Computed values

[LAK on r2SCAN geometries] non-crystalline InGaZnO4 formed by cooling at 270 kelvin per picosecond, O atom (neighbours Ga at 1.85 Å (which has 5 O), In at 2.09 Å (6 O), In at 2.11 Å (5 O); 2.78 Å from the defect) at an O vacancy holding two H (charge 0; as two H on metals; the missing O was bonded to 2 In and 2 Zn; nearest metals Zn at 1.8 Å, Zn at 2.0 Å, In at 2.2 Å, Ga at 3.4 Å and Ga at 3.5 Å) (remark: such values missed their lab check; a learned potential made the glass; includes a lasting rearrangement of the glass): ¹⁷O quadrupole coupling C_Q (eQV_zz/h) = 5.48 MHz, asymmetry parameter η of the electric field gradient tensor = 0.23